Formula, Space group, System, Method, Result, experiment
rhombohedral Y8GeAs3Te3, #166, "C_{i}[0] defect, 30-atom host supercell, chemical potentials taken from the elemental phases", PET-OMat-S (machine-learned potential), formation energy -0.33 eV, -
Se, Pm-3m, "(111) surface, 16.1 Å film", r2SCAN+D3(BJ)-ATM, surface energy 0.56 J/m2, Se (P3121): mean surface energy = 0.291 J/m² (sessile drop)
monoclinic Pd2InSb, #14, -, DFT (r2SCAN), shortest distance between two atoms 2.651 Å, -
monoclinic Ti4Mo2Si5, #15, "Ge_{Si} defect (next to 4 Mo, 3 Si and 3 Ti), 1/20 substitution", PET-OMat-S (machine-learned potential), substitution energy 0.45 eV, -
hexagonal LaPtPdIn, #187, "Au_{Pt} defect, 1/8 substitution", hybrid DFT (HSE06), density of states within about 0.4 eV of the Fermi level 0.408 states/eV per atom, -
Cs3MnH5, I4/mcm, -, r2SCAN+rVV10, largest spin moment on one atom 3.684 μB, -
monoclinic BeHg5Te6, #8, -, DFT-PBEsol, lowest optical phonon at the zone centre (negative if imaginary) 20.38 cm⁻¹, -
trigonal MgCdZn4S6, #156, "Mg_{Zn}[0] defect (site 3 of 4), 36-atom host supercell, chemical potentials taken from the elemental phases", DFT-PBEsol, formation energy -1.18 eV, -